First-principles data

the gas-phase reaction InH2(NHMe) → InH + MeNH2 by ωB97M-V//PBE0-D3(BJ) (remark: not checked against measurements) -> reaction enthalpy at 298 K 25.7 kJ mol⁻¹, G(products) − G(reactants) at 298 K and 1 bar -13 kJ mol⁻¹, G(products) − G(reactants) at 500 K and 1 bar -39 kJ mol⁻¹, G(products) − G(reactants) at 700 K and 1 bar -64 kJ mol⁻¹
single Ru adatom on Cu(100) with Ag in a quarter of its top layer by r²SCAN+rVV10 (remark: this method missed its lab check on metal adatoms; the added element's arrangement is assumed; one such structure, met by chance) -> adsorption energy from the isolated gas-phase atom, surface-incorporated or rearranged configuration -4.687 eV
Xe–Bi pair (neutral atoms, isolated), lowest electronic state found, spin-unrestricted by scalar-relativistic LDA (remark: unlike r2SCAN's) -> N↑ − N↓ at 0.9 Å separation 3, N↑ − N↓ at 2.8 Å separation 1
the reaction SiH2N(CH3)2* → SiHN(CH3)2* + H* on Si-terminated Mo3Si(110) by rev-vdW-DF2 -> stretched Si-H bond length in the TS geometry (bond breaking) 2.53 Å, abs(ν_imag) at the TS, rigid slab 445 1/cm, q_ads(TS), net Bader charge -0.70 e, change in forward activation energy on including zero-point energy -0.08 eV